With transition-state theory on ωB97M-V//r2SCAN+rVV10, we obtain for the reaction Mo(cht)(CO)3 → Mo(cht)(CO)2* + CO (Mo(cht)(CO)3 = tricarbonyl(cycloheptatriene)molybdenum) on amorphous HfO$_{2}$ surface with an OH density of 6.7 nm⁻² (in-plane cell area 1.19 nm², pressure of the gas 10 Pa) (remark: r2SCAN+rVV10 missed its lab check on sticking probabilities; one patch of a glass that a learned potential made; the saddle may be that of another motion) an activation energy for reaction out of the adsorbed state from the Arrhenius equation at 250 °C of 1.45 eV, a decadic logarithm of the rate coefficient in s⁻¹ for reaction out of the adsorbed state at 250 °C of -1.9, a log10 of the reverse rate constant in s⁻¹ at 250 °C of 4.9 and a decadic logarithm of the reaction probability per incident molecule at 250 °C of -9.2.